First-principles data

Q: What does r2SCAN ΔSCF on r2SCAN+rVV10 geometries give for a C atom (bonded to 3 H and C; C-C 1.51 Å) of intact adsorbed AlMe2(OiPr) on bare, unpassivated amorphous InGaZnO4 (coverage 0.86 × 10¹⁴ cm⁻²) (remark: not checked against measurements; one small patch, and a learned potential made the glass)?
A: The C 1s BE shift from gas-phase Al(CH3)2(OiPr) (reference atom: C bonded to 3 H and C) is 0.16 eV, the initial-state part of the C 1s shift (relative to C bonded to 3 H and C in gaseous AlMe2(OiPr)) is 1.42 eV and the final-state (screening) part of the C 1s shift (relative to C bonded to 3 H and C in gaseous AlMe2(OiPr)) is -1.26 eV.

Task: estimate the r2SCAN+rVV10 result for monoclinic (P21/c) HfO2 with Si on 6.25% of the cation sites (clamped to the polar phase's (001) plane at -1% biaxial strain, in its own lowest orientation, one quasi-random Hf30Si2O64 cell) (remark: the monoclinic phase is strongly distorted).
Answer: mean Si charge state from Bader partitioning, positive for electron loss 3.30 e, mean Hf charge state from Bader partitioning, positive for electron loss 2.72 e and mean O charge state from Bader partitioning, positive for electron loss -1.38 e